Zn<sub>2</sub>InCr<sub>3</sub>S<sub>8</sub> [R-3m] (at T = 600 K) was studied in DFT-r2SCAN, where its frequency below which heat is carried (50%) equals 45 cm-1 and its frequency below which heat is carried (90%) equals 149 cm-1.

CaNbSbO6 [P-31c] (at 600 K) was studied in DFT-r2SCAN, where its frequency below which heat is carried (50%) equals 63 cm-1 and its frequency below which heat is carried (90%) equals 200 cm-1.

Ca<sub>3</sub>V<sub>2</sub>O<sub>3</sub>S<sub>4</sub> [P6<sub>3</sub>] (at T = 600 K) was studied in DFT-r2SCAN, where its frequency below which heat is carried (50%) equals 45 cm-1 and its frequency below which heat is carried (90%) equals 194 cm-1.

Tm<sub>2</sub>Cu(SO<sub>4</sub>)<sub>2</sub>(TeO<sub>3</sub>)<sub>2</sub> [P-1] (at T = 300 K) was studied in DFT-r2SCAN, where its frequency below which heat is carried (50%) equals 46 cm-1 and its frequency below which heat is carried (90%) equals 219 cm-1.

Within DFT-r2SCAN, GaPSeS<sub>3</sub> [P1] (at T = 600 K) is found to have a frequency below which heat is carried (50%) of 43 cm-1 and a frequency below which heat is carried (90%) of 89 cm-1.

Al<sub>2</sub>CO [I-42d] (at T = 600 K) was studied in DFT-r2SCAN, where its frequency below which heat is carried (50%) equals 172 cm-1 and its frequency below which heat is carried (90%) equals 348 cm-1.

D019 Mn<sub>3</sub>Ge (at T = 300 K) was studied in DFT-r2SCAN, where its frequency below which heat is carried (50%) equals 132 cm-1 and its frequency below which heat is carried (90%) equals 199 cm-1.

Within DFT-r2SCAN, GaTaO<sub>4</sub> [Pna2<sub>1</sub>] (at T = 300 K) is found to have a frequency below which heat is carried (50%) of 60 cm-1 and a frequency below which heat is carried (90%) of 259 cm-1.

Within DFT-r2SCAN, D022 NbPd<sub>3</sub> (at T = 600 K) is found to have a frequency below which heat is carried (50%) of 104 cm-1 and a frequency below which heat is carried (90%) of 162 cm-1.

CuP<sub>2</sub> [P2<sub>1</sub>/c] (at T = 300 K) was studied in DFT-r2SCAN, where its frequency below which heat is carried (50%) equals 51 cm-1 and its frequency below which heat is carried (90%) equals 155 cm-1.

Within DFT-r2SCAN, Rb<sub>2</sub>GeSi<sub>3</sub>O<sub>9</sub> [P6<sub>3</sub>/m] (at T = 600 K) is found to have a frequency below which heat is carried (50%) of 66 cm-1 and a frequency below which heat is carried (90%) of 368 cm-1.

Within r2SCAN+rVV10, ZrTeSe4 [P2/m] (at 300 K) is found to have a frequency below which heat is carried (50%) of 30 cm-1 and a frequency below which heat is carried (90%) of 89 cm-1.

Within DFT-r2SCAN, EuCrTeO<sub>6</sub> [P-31c] (at T = 300 K) is found to have a frequency below which heat is carried (50%) of 68 cm-1 and a frequency below which heat is carried (90%) of 200 cm-1.

Gd<sub>2</sub>Ti<sub>4</sub>O<sub>11</sub> [C2/c] (at T = 600 K) was studied in DFT-r2SCAN, where its frequency below which heat is carried (50%) equals 53 cm-1 and its frequency below which heat is carried (90%) equals 282 cm-1.

Within DFT-r2SCAN, CaHfN<sub>2</sub> [R-3m] (at T = 300 K) is found to have a frequency below which heat is carried (50%) of 104 cm-1 and a frequency below which heat is carried (90%) of 280 cm-1.

Rb2CeO3 [C2/m] (at 300 K) was studied in DFT-r2SCAN, where its frequency below which heat is carried (50%) equals 72 cm-1 and its frequency below which heat is carried (90%) equals 277 cm-1.